Ag2CdGeS4 (I-4)
functional: a search for surface states (r2SCAN+rVV10)
remark: a learned potential puts a cut that couldn't be used 0.11 J/m² lower
calculated extension of empty surface states into the gap from the conduction band edge: 0.00 eV
calculated energy by which filled surface states extend into the bandgap: 0.00 eV
calculated energy range of the band gap covered by surface states: 0.00 eV

Ac3UO7 (Cmcm)
functional: a search for surface states (r2SCAN)
calculated extension of empty surface states into the gap from the conduction band edge: 0.54 eV
calculated energy by which filled surface states extend into the bandgap: 0.34 eV
calculated energy range of the band gap covered by surface states: 0.88 eV

AlAsSZn (R3m)
functional: a search for surface states (r2SCAN)
calculated extension of empty surface states into the gap from the conduction band edge: 0.00 eV
calculated energy by which filled surface states extend into the bandgap: 0.00 eV
calculated energy range of the band gap covered by surface states: 0.00 eV

AgGaSe4Zn2 (I-42m)
functional: a search for surface states (r2SCAN+rVV10)
remark: may differ on a face or cut of like energy
calculated extension of empty surface states into the gap from the conduction band edge: 0.00 eV
calculated energy by which filled surface states extend into the bandgap: 0.00 eV
calculated energy range of the band gap covered by surface states: 0.00 eV

rock-salt CaO (Fm-3m)
functional: a search for surface states (r2SCAN)
calculated extension of empty surface states into the gap from the conduction band edge: 0.57 eV
calculated energy by which filled surface states extend into the bandgap: 0.13 eV
calculated energy range of the band gap covered by surface states: 0.70 eV

CaO6SnTi2 (Amm2)
functional: a search for surface states (r2SCAN)
remark: may differ on a face or cut of like energy
calculated extension of empty surface states into the gap from the conduction band edge: 0.00 eV
calculated energy by which filled surface states extend into the bandgap: 0.00 eV
calculated energy range of the band gap covered by surface states: 0.00 eV

Ba2Sc2O5 (Pbam)
functional: a search for surface states (r2SCAN)
remark: may differ on a face or cut of like energy
calculated extension of empty surface states into the gap from the conduction band edge: 0.30 eV
calculated energy by which filled surface states extend into the bandgap: 0.01 eV
calculated energy range of the band gap covered by surface states: 0.31 eV

ZnTe (F-43m)
functional: a search for surface states (r2SCAN+rVV10)
calculated extension of empty surface states into the gap from the conduction band edge: 0.00 eV
calculated energy by which filled surface states extend into the bandgap: 0.00 eV
calculated energy range of the band gap covered by surface states: 0.00 eV

Ge5Te4S (Imm2)
functional: a search for surface states (r2SCAN+rVV10)
remark: a narrow gap among heavy atoms, without spin-orbit coupling
calculated extension of empty surface states into the gap from the conduction band edge: 0.00 eV
calculated energy by which filled surface states extend into the bandgap: 0.04 eV
calculated energy range of the band gap covered by surface states: 0.04 eV

Ag2HgS3SeSn (Cm)
functional: a search for surface states (r2SCAN)
remark: may differ on a face or cut of like energy; a learned potential puts a cut that couldn't be used 0.07 J/m² lower; a narrow gap among heavy atoms, without spin-orbit coupling
calculated extension of empty surface states into the gap from the conduction band edge: 0.00 eV
calculated energy by which filled surface states extend into the bandgap: 0.00 eV
calculated energy range of the band gap covered by surface states: 0.00 eV

HgCd4Se5 (R3m)
functional: a search for surface states (r2SCAN+rVV10)
remark: may differ on a face or cut of like energy
calculated extension of empty surface states into the gap from the conduction band edge: 0.00 eV
calculated energy by which filled surface states extend into the bandgap: 0.00 eV
calculated energy range of the band gap covered by surface states: 0.00 eV

O8W2Zr (C2/c)
functional: a search for surface states (r2SCAN)
remark: may differ on a face or cut of like energy
calculated extension of empty surface states into the gap from the conduction band edge: 0.00 eV
calculated energy by which filled surface states extend into the bandgap: 0.26 eV
calculated energy range of the band gap covered by surface states: 0.26 eV

β-NaFeO2-type MgN2Sn
functional: a search for surface states (r2SCAN)
remark: may differ on a face or cut of like energy
calculated extension of empty surface states into the gap from the conduction band edge: 0.03 eV
calculated energy by which filled surface states extend into the bandgap: 0.28 eV
calculated energy range of the band gap covered by surface states: 0.31 eV

CdHgSSe (R3m)
functional: a search for surface states (r2SCAN+rVV10)
remark: may differ on a face or cut of like energy; a narrow gap among heavy atoms, without spin-orbit coupling
calculated extension of empty surface states into the gap from the conduction band edge: 0.00 eV
calculated energy by which filled surface states extend into the bandgap: 0.00 eV
calculated energy range of the band gap covered by surface states: 0.00 eV

AlAsSeZn (R3m)
functional: a search for surface states (r2SCAN)
calculated extension of empty surface states into the gap from the conduction band edge: 0.00 eV
calculated energy by which filled surface states extend into the bandgap: 0.00 eV
calculated energy range of the band gap covered by surface states: 0.00 eV

GeS4Sr2 (P21/m)
functional: a search for surface states (r2SCAN)
calculated extension of empty surface states into the gap from the conduction band edge: 0.00 eV
calculated energy by which filled surface states extend into the bandgap: 0.00 eV
calculated energy range of the band gap covered by surface states: 0.00 eV

Ga7AlO12 (P-1)
functional: a search for surface states (r2SCAN)
calculated extension of empty surface states into the gap from the conduction band edge: 0.11 eV
calculated energy by which filled surface states extend into the bandgap: 0.00 eV
calculated energy range of the band gap covered by surface states: 0.11 eV

LuN2Sc (R-3m)
functional: a search for surface states (r2SCAN)
calculated extension of empty surface states into the gap from the conduction band edge: 0.00 eV
calculated energy by which filled surface states extend into the bandgap: 0.06 eV
calculated energy range of the band gap covered by surface states: 0.06 eV